Q: What does EAM (force field) give for NiPtCoFe in Pmmm, #47 (+2% [010] uniaxial strain)?
A: The strain energy is 1.066 meV per atom and the uniaxial tensile stress (negative in compression) is 1.530 GPa.

Task: estimate the DFT-PBEsol result for In2GaAlSb4 in P-4m2 (+3% uniaxial strain along [001], other dimensions held).
Answer: strain energy 5.604 meV per atom and uniaxial tensile stress (negative in compression) 1.934 GPa

Q: What does PET-OMat-S (machine-learned potential) give for WTaTiSi6 in P2, #3 (uniaxially strained by +3% along [001], zero transverse strain)?
A: The strain energy is 13.06 meV per atom and the uniaxial tensile stress (negative in compression) is 9.441 GPa.

Task: estimate the EAM (force field) result for NiPt3Co2 in C2/m, #12 (-1.5% biaxial (001) strain at constant perpendicular cell length).
Answer: strain energy 8.987 meV per atom and mean biaxial stress (tension positive) -7.654 GPa

Q: What does PET-OMAD-S (machine-learned potential) give for wurtzite gallium mononitride (+1% [0001] uniaxial strain)?
A: The strain energy is 1.199 meV per atom and the uniaxial tensile stress (negative in compression) is 3.319 GPa.

Task: estimate the DFT-r2SCAN result for KH2PO3Te in Cm (+2.4% uniaxial strain along [010], other dimensions held).
Answer: strain energy 1.076 meV per atom and uniaxial tensile stress (negative in compression) 1.187 GPa

Task: estimate the PET-MAD-S 1.6+D3(BJ) (machine-learned potential) result for Ge5SiN8 in R-3m, #166 (+2.25% biaxial strain parallel to (11-20)).
Answer: strain energy 17.17 meV per atom and mean biaxial stress (tension positive) 12.36 GPa

Q: What does PET-OMat-S (machine-learned potential) give for Hf2SrBaO6 in P4/mmm, #123 (shear strain of +3.6% between the [110] and [001] directions)?
A: The strain energy is 4.942 meV per atom and the shear stress τ is 3.037 GPa.

Q: What does Tersoff (force field) give for 8H-SiC in P63mc (+1.5% biaxial strain in the (0001) plane)?
A: The strain energy is 8.372 meV per atom and the mean biaxial stress (tension positive) is 8.389 GPa.

Task: estimate the DFT (LDA) result for MgNa2Se2 in Ibam, #72 (-1.2% [001] uniaxial strain).
Answer: strain energy 0.381 meV per atom and uniaxial tensile stress (negative in compression) -0.429 GPa

Q: What does PET-OMat-S (machine-learned potential) give for NaLuS2 in R-3m (+2.4% shear strain between [1-100] and [11-20])?
A: The strain energy is 1.575 meV per atom and the shear stress τ is 0.974 GPa.

Q: What does GFN1-xTB (tight binding) give for Ga3PAs2 in Imm2 (+2.25% shear strain between [010] and [100])?
A: The strain energy is 0.813 meV per atom and the shear stress τ is 0.507 GPa.

Q: What does DFT (LDA) give for SnSi7 in Amm2, #38 (+2% biaxial strain parallel to (001))?
A: The strain energy is 7.829 meV per atom and the mean biaxial stress (tension positive) is 2.937 GPa.

Task: estimate the DFT-r2SCAN result for ZnCdSSe in Pmm2, #25 (+2.25% biaxial strain parallel to (100)).
Answer: strain energy 8.324 meV per atom and mean biaxial stress (tension positive) 2.454 GPa

Q: What does DFT (LDA) give for Ga4P3As in P-4m2, #115 (-2.4% biaxial strain parallel to (001))?
A: The strain energy is 10.90 meV per atom and the mean biaxial stress (tension positive) is -3.648 GPa.

Task: estimate the PBE+D3(BJ) result for Bi3Se4 in R-3m, #166 (+1.6% [1-100] uniaxial strain) (remark: doubtful).
Answer: strain energy -0.388 meV per atom

Task: estimate the DFT (LDA) result for Zn5Hg2S6Te in R3m, #160 (+2% biaxial strain parallel to (0001)).
Answer: strain energy 5.944 meV per atom and mean biaxial stress (tension positive) 2.154 GPa

Task: estimate the rigid-ion Morse (force field) result for rhombohedral BaTiO3 in R3m (-3% uniaxial strain along [0001]) (remark: doubtful).
Answer: strain energy 11.59 meV per atom and uniaxial tensile stress (negative in compression) -9.692 GPa

Q: What does PET-OMat-S (machine-learned potential) give for tantalum digermanide in P6_222, #180 (+3% [0001] uniaxial strain)?
A: The strain energy is 10.52 meV per atom and the uniaxial tensile stress (negative in compression) is 6.697 GPa.

Task: estimate the DFT-PBE result for GaIn2Sb3 in Cc, #9 (-1% biaxial strain parallel to (010)).
Answer: strain energy 1.685 meV per atom and mean biaxial stress (tension positive) -0.795 GPa

Q: What does DFT-r2SCAN give for K2CaC2O6 in R-3m (-1.5% biaxial strain in the (0001) plane)?
A: The strain energy is 2.853 meV per atom and the mean biaxial stress (tension positive) is -2.045 GPa.

Task: estimate the PET-OMAD-S (machine-learned potential) result for Mo2W3 in C2/m, #12 (+2% biaxial strain parallel to (010)).
Answer: strain energy 15.91 meV per atom and mean biaxial stress (tension positive) 7.921 GPa

Q: What does DFT-r2SCAN give for HfZrO4 in P2_1/c, #14 (-2.25% [001] uniaxial strain)?
A: The strain energy is 3.604 meV per atom and the uniaxial tensile stress (negative in compression) is -3.966 GPa.

Q: What does rigid-ion Morse (force field) give for Zn5MgO6 in R3, #146 (+1.5% biaxial strain parallel to (10-10))?
A: The strain energy is 2.617 meV per atom and the mean biaxial stress (tension positive) is 2.481 GPa.